Simulation summary

Q: What does ωB97M-V/SMD//B3LYP-D4 give for the aqueous cleavage of the Si-O bond of Si(OH)3-OAs(OH)2 (a cluster model of arsenic-doped oxide) by F⁻ (3 further explicit waters, etchant at 1 mol/L, associative path) (remark: this method missed its lab check; the change with temperature is unreliable)?
A: The maximum Gibbs energy rise from the reactants or any minimum to a later transition state at 80 °C is 54.3 kJ/mol and the common logarithm of the transition-state theory (TST) rate per bond per second in 1 molar etchant at 80 °C is 4.8.

Q: What does r2SCAN+rVV10 give for the reaction Zn(Me2amd)2* + 2 H* (on O) → Zn vacancy holding 2 H + Zn(Me2amd)2(g) (Me2amd = N,N'-dimethylacetamidinate) at a top Zn atom (originally bonded to 3 O) on bare wurtzite ZnO(10-10) (1.34 nm² cell) (remark: not checked against measurements; a state may be metastable; crowded by its periodic images)?
A: The desorption energy of the etching product is 4.20 eV.

Q: What does PBE0-D3(BJ)//ωB97X-D3(BJ) give for the gas-phase dissociative electron attachment e⁻ + InEt → In⁻ + C2H5 (remark: not checked against measurements; an atom's spin-orbit lowering may be too small)?
A: The thermochemical threshold E$_{th}$(0 K) is 1.48 eV.

Q: What does r2SCAN ΔSCF on r2SCAN+rVV10 geometries give for an N atom (bonded to 2 C and Si, and to Hf of the surface; one of 2 alike) of intact adsorbed SiMe2(NMe2)2 on fluorinated ($\bar{1}$11) facet of m-HfO$_2$ (θ_F = 18.3 nm⁻²) (coverage 0.76 per nm²) (remark: its lab check passed, but had no case like this; the surface is metastable, as it has a lower form; a bond of the surface opens)?
A: The N 1s core ionization energy (relative to the vacuum level of the surface with no adsorbate, calibrated using one experimental peak) is 406.58 eV.

Task: estimate the optB88-vdW//r2SCAN+rVV10 result for the reaction Zr(NMe2)4 → C8H23N4Zr* + H* (by C-H scission; Zr(NMe2)4 = tetrakis(dimethylamido)zirconium) at a full inhibitor layer of bis(dimethylamino)dimethylsilane (bound by SiMe2(NMe2)2 → SiC4H12N* + C2H6N*; 1.3 per nm²) on bare W(110) slab (1.48 nm² cell) (remark: not checked against measurements).
Answer: transition-state energy relative to the separated reactants 0.75 eV, E$_{TS}$ − E$_{IS}$, with the adsorbed state as initial state (IS) 1.72 eV and change in transition-state energy on inhibition, inhibited minus uninhibited, most favourable site on each surface 3.83 eV

Q: What does r2SCAN+rVV10//rev-vdW-DF2 give for NH$_2$ adsorbed on the Mo(321) surface precovered with 9.0 × 10^14 C atoms/cm² (1.11 nm² cell) (remark: the same calculation in rev-vdW-DF2 missed its lab check on clean surfaces; the surface itself rearranges; the layer rearranges into a higher form than its reference, and a lower one may exist; the search may have missed a lower arrangement of the layer; may include a further rebuilding of the surface)?
A: The energy of formation from NH$_3$(g) and H$_2$(g) is -1.48 eV and the E$_{ads}$ − E$_{ads}$(clean surface), positive if weaker is 0.39 eV.

Q: What does B3LYP-D4/C-PCM give for TS2 of the aqueous Si(GeH$_3$)(OH)$_2$-GeH$_3$ + HF + H$_3$O⁺ reaction (Si–Ge cleavage, cluster model of SiGe) (3 further explicit waters, etchant at 1 mol/L, its parts already together, associative path; at this point: Si-Ge breaks)?
A: The d(Si–Ge) for the bond to the leaving group is 3.304 Å and the abs(ν$_{imag}$) is 63 cm^-1.

Q: What does optB88-vdW//rev-vdW-DF2 give for Al(C$_2$H$_5$)$_3$ on Al-terminated theta-phase CuAl$_2$(001) with a preadsorbed chlorine density of 8.2 × 10¹⁴ atoms/cm² (1.46 nm² cell) (remark: the same calculation in rev-vdW-DF2 missed its lab check on clean surfaces; the surface itself rearranges; it binds differently on the clean surface)?
A: The E$_{ads}$ − E$_{ads}$(clean surface), positive if weaker is 0.44 eV.

Q: What does scalar-relativistic r2SCAN give for an isolated pair of neutral Zn and As atoms (lowest electronic state found)?
A: The E(next) − E(lowest) for the electron configurations found at R = 0.25 Å is 0.37 eV, the E(next) − E(lowest) for the electron configurations found at R = 0.35 Å is 0.89 eV, the E(next) − E(lowest) for the electron configurations found at R = 0.5 Å is 0.92 eV, the E(next) − E(lowest) for the electron configurations found at R = 1 Å is 0.53 eV, the E(next) − E(lowest) for the electron configurations found at R = 1.1 Å is 0.09 eV and the E(next) − E(lowest) for the electron configurations found at R = 1.2 Å is 0.60 eV.

Q: What does HSE06 on r2SCAN+rVV10 geometries give for the polar Pca2₁ phase of ZrO$_2$ with 6.25 cat.% Y and 6.25 cat.% Nb (clamped to the polar phase's (001) plane at 0% biaxial strain, in its own lowest orientation, one quasi-random Zr28Y2Nb2O64 cell) (remark: not checked against measurements)?
A: The computed bandgap (counting any defect levels) is 4.69 eV.

Q: What does r²SCAN give for Cl substituting for Al at the Σ5 (210)[001] symmetric tilt grain boundary in RuAl with the CsCl structure (one solute atom per 1.19 nm²) (remark: not checked against measurements)?
A: The minimum segregation energy over all sites, relative to a substitutional site in bulk RuAl (negative if bound) is -1.14 eV.

Q: What does RPBE//rev-vdW-DF2 give for c-CCCH$_2$CH$_2$CCCH$_2$CH/Rh(211) (remark: the same calculation in rev-vdW-DF2 missed its lab check)?
A: The energy of formation from CH$_4$(g) and H$_2$(g) is 10.30 eV.

Task: estimate the scalar-relativistic r2SCAN result for an isolated Sb⁰–La⁰ atom pair (lowest electronic state found, classical scattering by the repulsive part of the potential, La striking Sb at rest, by laboratory energy) (remark: not checked against measurements).
Answer: nuclear stopping cross section at 214 eV 666 eV Å², nuclear stopping cross section at 642 eV 1230 eV Å², nuclear stopping cross section at 2141 eV 2270 eV Å² and nuclear stopping cross section at 6422 eV 3630 eV Å²

Task: estimate the RPBE//r2SCAN+rVV10 result for the reaction N-H* + RuO4 → N* and (RuO4·H)* on TiN(111), with a full layer of NH in the places of the next N (0.93 nm² cell) (remark: not checked against measurements).
Answer: reaction energy with the products still adsorbed, referenced to the separated reactants -1.63 eV

Task: estimate the PBE0-D3(BJ)//ωB97X-D3(BJ) result for the gas-phase dissociative electron attachment e⁻ + Ta(NtBu)(NEt2)2 → Ta(NEt2)2 + NtBu⁻ (remark: not checked against measurements).
Answer: thermochemical threshold E$_{th}$(0 K) 5.67 eV

Q: What does rev-vdW-DF2 give for *CH$_3$CH(CH$_3$)NCH$_2$ → *CH$_3$CH(CH$_3$)NCH + *H on the Al/Co-terminated CoAl(110) facet (remark: not checked against measurements)?
A: The energy change of the surface reaction, each species adsorbed on its own is -0.55 eV.